{"compound": "third transition state in the aqueous cleavage of the Ti-N bond of TiF3-NH2 (a cluster model of the oxidised surface of a nitride of Ti) by H3PO4", "system": "3 further explicit waters, etchant at 1 mol/L, a path on which the metal first binds the new group; at this point: Ti-N breaks and H transfer", "method": "ωB97M-V/SMD//B3LYP-D4", "WBI(Ti–N_leaving)": 0.12, "intrinsic atomic orbital partial charge on the central titanium atom [e]": 1.64, "IAO charge q(N) of the leaving atom [e]": -0.84}